Calculated properties

Compound, Symmetry, Functional, Result
monoclinic La4C5Cl2 (1 0 0) surface, "C2/m, no. 12", r2SCAN, surface energy 0.67 J/m2
monoclinic Ag2Au2In, "C2/c, no. 15", r2SCAN, "spin polarisation of the current, negative for the minority spin 0.00 %; lowest plasma frequency of any direction 6.47 eV; highest plasma frequency of any direction 7.58 eV; resistivity times mean free path 11.7 10⁻¹⁶ Ω m²; resistivity times mean free path, along the best axis 10.5 10⁻¹⁶ Ω m²; resistivity times mean free path, along the worst axis 12.9 10⁻¹⁶ Ω m²"